Simulation summary

silylated α-cristobalite SiO2(101) (OSiMe3 coverage 2.4 nm⁻², OH coverage 2.4 nm⁻²), band of the rock of CH3 bonded to Si (mixed with the antisymmetric Si-C stretch of CH3 bonded to Si; the 3rd highest in wavenumber of 3 such; one mode per cell) at the reacting site after the step O-H* + HfCl4 → O-HfCl3* + HCl, A_cell = 1.6 nm² by rev-vdW-DF2 (remark: not checked against measurements; one of several forms of this termination; the product may have lower forms) → I_IR per cell (E ⊥ surface) 0.1 km/mol